Calculated properties

We ran r2SCAN on Rb2Tl2ZnF6 (C2/m) and found that its n-type DOS effective mass is 1.4 m₀, its conduction band effective density of states Nc at 300 K is 4.3e+19 cm⁻³, its CB1–CB2 separation is 0.74 eV, its effective mass (holes) is 3.0 m₀, its density-of-states mass md* for holes is 6.8 m₀ and its valence band effective density of states Nv at 300 K is 4.5e+20 cm⁻³.

When Hf15SiO32 (P1, No. 1) is calculated with r2SCAN, the n-type DOS effective mass is 7.2 m₀, the conduction band effective density of states Nc at 300 K is 4.8e+20 cm⁻³, the CB1–CB2 separation is 0.04 eV, the effective mass (holes) is 7.5 m₀, the density-of-states mass md* for holes is 8.1 m₀ and the valence band effective density of states Nv at 300 K is 5.7e+20 cm⁻³.

We ran r2SCAN on Eu3P3N7 (P2/c, No. 13) and found that its n-type DOS effective mass is 0.88 m₀, its conduction band effective density of states Nc at 300 K is 2.1e+19 cm⁻³, its gap to the next-higher conduction band in the same spin channel is 0.22 eV, its ΔE from CBM to opposite-spin CBM is 0.62 eV, its effective mass (holes) is 32 m₀ and its density-of-states mass md* for holes is 17 m₀.

When Rb3CaZn2F9 (P-3m1, No. 164) is calculated with r2SCAN, the n-type DOS effective mass is 0.52 m₀, the conduction band effective density of states Nc at 300 K is 9.3e+18 cm⁻³, the CB1–CB2 separation is 2.84 eV, the effective mass (holes) is 3.6 m₀, the density-of-states mass md* for holes is 14 m₀ and the valence band effective density of states Nv at 300 K is 1.4e+21 cm⁻³.

We ran r2SCAN on CaZn2WN4 (Pmn21) and found that its n-type DOS effective mass is 0.90 m₀, its conduction band effective density of states Nc at 300 K is 2.1e+19 cm⁻³, its CB1–CB2 separation is 0.78 eV, its effective mass (holes) is 1.5 m₀, its density-of-states mass md* for holes is 1.7 m₀ and its valence band effective density of states Nv at 300 K is 5.6e+19 cm⁻³.

When Na3YBi2S6 (C2/m, No. 12) is calculated with r2SCAN, the n-type DOS effective mass is 1.5 m₀, the conduction band effective density of states Nc at 300 K is 4.5e+19 cm⁻³, the CB1–CB2 separation is 0.80 eV, the effective mass (holes) is 0.70 m₀, the density-of-states mass md* for holes is 1.3 m₀ and the valence band effective density of states Nv at 300 K is 3.6e+19 cm⁻³.

When Dy2OS2 (P21/c) is calculated with r2SCAN, the n-type DOS effective mass is 4.9 m₀, the conduction band effective density of states Nc at 300 K is 2.7e+20 cm⁻³, the CB1–CB2 separation is 0.00 eV, the effective mass (holes) is 1.1 m₀, the density-of-states mass md* for holes is 1.3 m₀ and the valence band effective density of states Nv at 300 K is 3.8e+19 cm⁻³.

We ran r2SCAN+rVV10 on C12H12N10O10S2Zn (P-1, No. 2) and found that its n-type DOS effective mass is 5.9 m₀, its conduction band effective density of states Nc at 300 K is 3.6e+20 cm⁻³, its CB1–CB2 separation is 0.05 eV, its density-of-states mass md* for holes is 25 m₀, its valence band effective density of states Nv at 300 K is 3.2e+21 cm⁻³ and its VB1–VB2 splitting is 0.03 eV.

When AuS2Cl2 (P-1, No. 2) is calculated with r2SCAN+rVV10, the n-type DOS effective mass is 3.7 m₀, the conduction band effective density of states Nc at 300 K is 1.8e+20 cm⁻³, the CB1–CB2 separation is 0.13 eV, the effective mass (holes) is 0.84 m₀, the density-of-states mass md* for holes is 1.4 m₀ and the valence band effective density of states Nv at 300 K is 4.4e+19 cm⁻³.

When K2NaTlAs2 (Ibam, No. 72) is calculated with r2SCAN+rVV10, the n-type DOS effective mass is 0.88 m₀, the conduction band effective density of states Nc at 300 K is 2.1e+19 cm⁻³, the CB1–CB2 separation is 0.17 eV, the effective mass (holes) is 0.92 m₀, the density-of-states mass md* for holes is 2.2 m₀ and the valence band effective density of states Nv at 300 K is 7.9e+19 cm⁻³.

We ran r2SCAN+rVV10 on C18H20Au2N8 (P-1) and found that its n-type DOS effective mass is 4.4 m₀, its conduction band effective density of states Nc at 300 K is 2.4e+20 cm⁻³, its CB1–CB2 separation is 0.85 eV, its effective mass (holes) is 10 m₀, its density-of-states mass md* for holes is 10 m₀ and its valence band effective density of states Nv at 300 K is 8.1e+20 cm⁻³.

We ran r2SCAN on Gd4NCl5 (C2/m) and found that its n-type DOS effective mass is 1.0 m₀, its conduction band effective density of states Nc at 300 K is 2.6e+19 cm⁻³, its gap to the next-higher conduction band in the same spin channel is 0.19 eV, its effective mass (holes) is 0.42 m₀, its density-of-states mass md* for holes is 1.5 m₀ and its valence band effective density of states Nv at 300 K is 4.7e+19 cm⁻³.